DFT results

r2SCAN+rVV10 predicts that PtCrTe4 (platinum chromium telluride) (P2/m) has a bulk modulus B_0 of 47 GPa.
r2SCAN gives Ba2Cu3F2O4 (I4/mmm) a bulk modulus B_0 of 69 GPa.
r2SCAN predicts that the La-Sc-In compound LaScIn (P4/nmm) has a bulk modulus B_0 of 50 GPa.
r2SCAN gives the Yb-Ni-Al compound YbNiAl (P-62m) a bulk modulus B_0 of 88 GPa.
r2SCAN predicts that the Ti-V-Pd compound Ti3V3Pd2 (Pmm2) has a bulk modulus B_0 of 154 GPa.
r2SCAN+rVV10 gives Ba2TiSe5 (barium titanium selenide) (P2_1/c) a bulk modulus B_0 of 39 GPa.
r2SCAN gives the Hf-Rh-Sn compound Hf6RhSn2 (P-62m) a bulk modulus B_0 of 130 GPa.
r2SCAN gives CaB6O10 (calcium hexaborate) (P2_1/c) a bulk modulus B_0 of 70 GPa.
r2SCAN predicts that the Cr-Mn compound Cr3Mn (P4/mmm) has a bulk modulus B_0 of 61 GPa.
r2SCAN+U predicts that Ag2NiF4 (silver nickel fluoride) (Pbam) has a bulk modulus B_0 of 74 GPa.
r2SCAN gives La8Ir5Cu (I-4) a bulk modulus B_0 of 65 GPa.
r2SCAN gives schafarzikite-type MgO4Sb2 a bulk modulus B_0 of 57 GPa.
r2SCAN+rVV10 gives BrIMg (C2/m) a bulk modulus B_0 of 19 GPa.
r2SCAN gives V4Mo3Rh (Pmmm) a bulk modulus B_0 of 241 GPa.
r2SCAN gives K2TiSi3O9 (P63/m) a bulk modulus B_0 of 80 GPa.
r2SCAN+U predicts that NiAlCrO4 (nickel aluminum chromium oxide) (P4_122) has a bulk modulus B_0 of 221 GPa.
r2SCAN gives the Zr-Mo-Zn compound Zr6MoZn5 (Cmmm) a bulk modulus B_0 of 119 GPa.
r2SCAN gives Ca6TaO8 (Fm-3m) a bulk modulus B_0 of 110 GPa.
r2SCAN+U gives BCoH2O6P (P3_121) a bulk modulus B_0 of 102 GPa.
r2SCAN predicts that the Y-Cu-Ga compound Y2Cu3Ga2 (C2/m) has a bulk modulus B_0 of 91 GPa.
r2SCAN predicts that the Sc-Ru-Sn compound ScRu2Sn (P4/mmm) has a bulk modulus B_0 of 184 GPa.
r2SCAN gives the Ca-Ag-In-Sn compound Ca2Ag3InSn4 (P-4m2) a bulk modulus B_0 of 59 GPa.
r2SCAN gives the Ti-Zn compound TiZn (Pmma) a bulk modulus B_0 of 113 GPa.
r2SCAN gives the Sc-Ir-Cu compound Sc3Ir2Cu (P4/mmm) a bulk modulus B_0 of 141 GPa.